{"compound": "Ga2PbO4", "space_group": "#9", "system": "-0.75% biaxial strain in the (001) plane", "method": "DFT-LDA", "calculated energy gap [eV]": 3.36}
{"compound": "SnHgSeTe", "space_group": "Pmm2", "system": "+4.5% uniaxial strain along [010]", "method": "r2SCAN meta-GGA", "unit-cell edge length a [Å]": 4.410, "cell parameter along the b axis [Å]": 6.029, "lattice constant c [Å]": 4.435, "ρ_calc [g/cm^3]": 7.404, "mean distance to the closest neighbouring atom [Å]": 2.867, "longest Se bond length in the first coordination shell [Å]": 3.015}
{"compound": "ordered In0.25Ga0.75Sb", "space_group": "#115", "experiment": "In0.25Ga0.75Sb (alloy, F-43m): band gap 0.5 eV (polycrystal, 300 K, electrical and optical)", "method": "PBE0", "calculated minimum vertical band gap [eV]": 1.388}
{"compound": "HgCd6PbSe8", "space_group": "#6", "system": "+1.5% biaxial strain in the (001) plane, other dimensions held", "method": "DFT-LDA", "calculated energy gap [eV]": 0.24}
{"compound": "MnBe2", "space_group": "#194", "method": "PW91", "DOS near E_F (about ±0.4 eV) [states/eV per atom]": 0.626}
{"compound": "WSSe", "system": "sheet", "method": "HSE06@PBE", "remark": "doubtful", "E_vac − E_VBM [eV]": 5.99}
{"compound": "InBSbAs", "space_group": "R3m", "method": "PET-MAD-S 1.6 (machine-learned potential)", "E_form [eV atom⁻¹]": 0.10}
{"compound": "Tl2NiSr2O6", "space_group": "#139", "method": "PBE+U", "E_form [eV atom⁻¹]": -1.77}
{"compound": "MgBa2Cl6", "space_group": "#164", "method": "AM05", "hole effective mass (harmonic mean over directions) [m0]": 4.044}
{"compound": "ordered Hf0.5Zr0.5S2", "space_group": "#115", "method": "HSE06 hybrid DFT", "calculated energy gap [eV]": 1.59}
{"compound": "NbTaCu2O6", "space_group": "#146", "system": "at 6 GPa", "method": "DFT (PBEsol)", "unit-cell edge length a [Å]": 5.127, "lattice constant c [Å]": 14.06, "ρ_calc [g/cm^3]": 7.737, "mean distance to the closest neighbouring atom [Å]": 1.952}
{"compound": "CaO2", "space_group": "I4/mmm", "method": "vdW-DF-cx", "effective mass of electrons [m0]": 1.51}
{"compound": "MoZrO5", "space_group": "#107", "system": "at 4 GPa", "method": "r2SCAN meta-GGA", "calculated minimum vertical band gap [eV]": 1.304}
{"compound": "Sb4Te2Se", "space_group": "R-3m", "system": "on the lattice of Bi4Te2Se", "method": "DFT (PBE)", "calculated minimum vertical band gap [eV]": 0.209}
{"compound": "TiZrBa2O6", "space_group": "#123", "system": "started as P4/mmm", "method": "DFT-LDA", "remark": "doubtful: it includes the strain energy of another functional's geometry", "E_form [eV atom⁻¹]": -3.55}
{"compound": "NbTe4", "space_group": "#124", "method": "DFT (PBE)", "E_form [eV atom⁻¹]": -0.32}